DFT results

HSE predicts that O55 W18 [P-1, No. 2] has a computed band gap of 2.3 eV. r2SCAN, from the Fermi surface gives Ir1 Ru2 W1 [Pmm2, No. 25] an average Drude plasma frequency of 6.27 eV. r²SCAN predicts that Hf15 N28 Y12 [R3m, No. 160] has a bulk modulus of 221 GPa. r²SCAN gives HgIn32Sn8S31 [P1] a computed minimum direct band gap of 1.05 eV and a computed energy gap including spin-orbit interaction of 1.05 eV. r2SCANh gives Al1 N12 Sc4 Y7 [P3m1, No. 156] a volume of 13 Å3/atom. r²SCAN predicts that Ca3 Ga3 O14 Sb1 Si2 (21-31) [P321, No. 150] (remark: may be polar) has a surface energy γ of 1.3 J/m^2. r²SCAN predicts that Ag8 Cu1 Ga8 Gd1 Hg14 S32 [P-4, No. 81] has a formation energy per atom of -0.5 eV atom⁻¹. GGA-PBEsol gives Ba3 Cu6 In2 O5 Sc2 [Pmm2, No. 25] a magnetization M of 0.0 μB/atom. r²SCAN gives LiCaPtIn [Cmc21] a theoretical density of 6.81 g cm⁻³, a cohesive energy E<sub>c</sub> of 3.67 eV atom⁻¹ and a total density of states (TDOS) at E<sub>F</sub> of 0.504 per eV per atom. r²SCAN gives B1 N2 O4 Rb2 Y3 [R-3m, No. 166] a rigidity modulus of 44 GPa and an E-modulus of 115 GPa. r²SCAN predicts that B8 Hf5 Sn2 [P-6m2, No. 187] has a rigidity modulus of 148 GPa and an E-modulus of 349 GPa. r²SCAN gives Al1 B1 Mg1 O5 Zn1 [P2/m, No. 10] a rigidity modulus of 90 GPa and an E-modulus of 232 GPa. r2SCAN+rVV10 predicts that Al4 As4 Mg1 Te1 [Pca2<sub>1</sub>, No. 29] has a magnetization M of 0.0 μB/atom. r2SCAN+U+rVV10 gives Cu1 N2 O6 [P-3, No. 147] a theoretical density of 2.09 g cm⁻³ and an E<sub>compound</sub> − E<sub>competing</sub> phases of 53 meV atom⁻¹. DFT-LDA gives B4 Mo1 [R-3m, No. 166] a rigidity modulus of 223 GPa and an E-modulus of 538 GPa. r²SCAN predicts that Ba2 La1 O6 Re1 [C2/m, No. 12] has a highest magnetic moment on any atom of 0.89 Bohr magnetons, a J<sub>s</sub> of 0.00 T and a ferromagnetic stabilization energy relative to the lowest competing magnetic order of -13 meV per magnetic atom.